DFT results

O-site N near the a-Al₂O₃/a-InGa₃Zn₂O₈ interface (2.5 Å into the amorphous InGa3Zn2O8 from interface 1, at a site bonded to 2 Ga + 2 Zn, Fermi level at the VBM of amorphous InGa3Zn2O8, against N2 molecules and O2 molecules) was studied in r2SCAN meta-GGA (remark: one site in one model; includes a wider rearrangement of the stack; not converged with the cell's size; an unsure charge correction; not checked against measurements), where its E^f (q = +5) equals -2.22 eV, its E^f (q = +4) equals -0.11 eV, its E^f (q = +3) equals 1.03 eV and its E^f (q = +2) equals 2.14 eV.
an orthorhombic (Pca2_1) Hf₀.₅Zr₀.₅O₂(111) ferroelectric capacitor with Ru(0001) electrodes at zero bias (6 cation planes thick, ordered alloy, hcp Ru strained to fit the film, abrupt single-domain model, polarization counted from cubic fluorite, with Mg in place of all the outermost cations and 1 O removed for each outermost cation at its top interface) was studied in PBEsol with a finer k-mesh on r2SCAN+rVV10 geometries (remark: not checked against measurements), where its Eup − E_down per unit area equals 0.00 J/m².
Within rev-vdW-DF2, AlI₂ adspecies on the Al termination of Ni₂Al₃(101̄1) (remark: some starts fell apart, so it may be short-lived) is found to have a Bader charge on the adsorbate (net) of -0.80 e, a change in work function due to adsorption of one adsorbate per 1.21 nm² of 0.81 eV and a harmonic ν_max of the adsorbate of 367 cm^-1.
Mg on Al's site next to Y on Al's site in alpha-Al2O3 (R-3c) (charge +1, spin 1, about C1 symmetry, nucleus: Y with 8 O at 2.07 to 3.04 Å, part of the defect, 3.11 Å from the atom with the most spin) was studied in r2SCAN on HSE06 geometries (remark: the isotropic part lacks core polarization), where its isotropic hyperfine constant a of yttrium-89 equals -8.62 MHz and its axial component b of the ⁸⁹Y hyperfine tensor (where A∥ = a + 2b) equals -2.62 MHz.
A Cl atom (bonded to Hf, and to La of the surface; one of 2 alike) of intact adsorbed HfCl4 on La₂O₃(0001) (hexagonal phase, clean surface) (coverage 0.83 × 10¹⁴ cm⁻²) was studied in r2SCAN on r2SCAN+rVV10 geometries, where its initial-state Bader charge of Cl (no core hole) equals -0.67 e and its spread of the Cl 2p3/2 initial-state shifts across like atoms (highest minus lowest) equals 0.21 eV.
the addition channel of the gas-phase OsO₄ + N₂H₄ reaction leading to OsO₃(NH₂NH)(OH) was studied in ωB97X-D3(BJ) (remark: a species has a lower, rearranged form), where its Hirshfeld charge of the osmium atom in the product equals 0.87 e.
Within HSE06 ΔSCF on r2SCAN geometries, Pt on Si's site next to S on Si's site in diamond cubic Si (Fd-3m) (charge -2, atom: S with 2 Si at 2.10 to 2.11 Å, part of the defect) (remark: such values missed their lab check, which had only other elements; one k-point can split like atoms by about 0.3 eV; less sure, as charge may have moved towards the hole) is found to have a S 2p XPS chemical shift vs. S on the Si site (q = 0) of -1.84 eV.
An O atom (bonded to 1 In and 2 Ga; 2.76 Å from the defect) at an O vacancy holding two H (charge +2; as one H on metal and a hydroxyl; the missing O was bonded to 2 Ga and 1 Zn; nearest metals Ga at 1.8 Å, Zn at 1.9 Å, Ga at 2.8 Å, Ga at 3.2 Å and In at 3.5 Å) in amorphous InGaZnO_x (In/Ga/Zn molar ratio 10/1/1) was studied in r2SCAN meta-GGA (remark: such values missed their lab check; a learned potential made the glass), where its ¹⁷O quadrupole coupling C_Q (eQV_zz/h) equals 6.42 MHz and its EFG tensor asymmetry equals 0.07.